WC predicts that the hafnium titanium nitride HfTi3N4 (Pm-3m, cubic) has an atomic volume of 10.0 Å^3/atom.
DFT-LDA predicts that the indium gallium oxide InGaO3 (Cm, monoclinic) (uniaxial strain ε = +2% along [010]) has an electron band mass of 0.16 m_0.
r2SCAN meta-GGA gives Hf2N2O (P-1, triclinic) an atomic volume of 12.4 Å^3/atom.
WC predicts that the indium silver selenide InAgSe (P4/mmm, tetragonal) (in the unit cell of InNaSe) (remark: doubtful) has a DOS within ~0.2 eV of E_F of 0.365 states/eV per atom and an average Fermi velocity of 6.152 10⁵ m/s.
DFT-LDA gives the cesium iodide CsI (Fm-3m, cubic) a mean electronic dielectric constant ε_∞ of 3.045, a static refractive index n(0) averaged over directions of 1.745 and a birefringence Δn (n_e − n_o) of 0.000. Measurements on CsI (CsCl type, Pm-3m) find an electronic permittivity of 3.03. Measurements on CsI (Pm-3m) find a refractive index of 1.84 (at 420 nm, Na-activated scintillator).
PBE+D3(BJ) gives MoWS3Se (P3m1, trigonal) (under biaxial strain of -0.5% in the (0001) plane) an energy difference ΔE with respect to the unstrained lattice of 0.761 meV/atom and a mean in-plane stress σ_∥ (positive = tensile) of -1.388 GPa.
r2SCAN+rVV10 predicts that PtSSe (C2/m) (-0.8% biaxial strain in the (001) plane) (remark: doubtful) has a DOS within ~0.2 eV of E_F of 0.111 states/eV per atom.
GW (G0W0@PBE) predicts that wurtzite AlAs (P63mc, hexagonal) has a calculated energy gap of 2.42 eV. When AlAs (F-43m) is measured, the band gap is 2.16 eV (approximate).
PET-OMAD-S (machine-learned potential) gives Pt2PbS2Te (P-4m2, tetragonal) a formation energy per atom of -0.26 eV atom⁻¹.
HSE06 hybrid DFT predicts that a sheet of Zr3SSe3Te2 has a calculated direct band gap of 0.758 eV.
r2SCAN meta-GGA predicts that intermetallic Co3PdNi2 (P3m1, trigonal) (remark: doubtful: it includes the strain energy of another functional's geometry) has a formation energy per atom of 0.07 eV atom⁻¹.
MACE-MPA-0 (machine-learned potential) gives Cs2TeCl6 (Fm-3m, cubic) a speed of sound (longitudinal, polycrystalline) of 2.226 km s⁻¹, a speed of sound (shear waves, polycrystal) of 1.314 km s⁻¹ and a Debye temperature (elastic) of 131.3 K.
r2SCAN meta-GGA gives VSi4C5 (Imm2) a magnetic moment per atom of 0.10 μB per atom.
PET-OMat-S+D3(BJ) (machine-learned potential) gives the titanium tungsten oxide TiWO5 (I4mm, tetragonal) a minimum optical phonon frequency ω_min at the Γ point (imaginary modes negative) of -187.1 cm-1.
DFT (PBEsol) predicts that the iron nickel boride FeNiB2 (I-4m2, tetragonal) has a DOS within ~0.2 eV of E_F of 0.605 states/eV per atom, a spin polarization ratio near the Fermi energy of -51.43 % and a largest local magnetic moment (spin contribution) of 0.969 μB.
DFT (PBEsol) predicts that the ruthenium cobalt silicide RuCoSi2 (P21, monoclinic) (+1.2% shear deformation between [010] and [100]) has a DOS within ~0.2 eV of E_F of 0.602 states/eV per atom, a spin polarization ratio near the Fermi energy of -12.36 %, a largest local magnetic moment (spin contribution) of 0.555 μB, an energy difference ΔE with respect to the unstrained lattice of 0.636 meV/atom and a shear stress σ_s of 1.398 GPa.